[LDA] CuNiLa2 (Amm2), same cell size and shape as La2PdCu: calculated band gap = 0.00 eV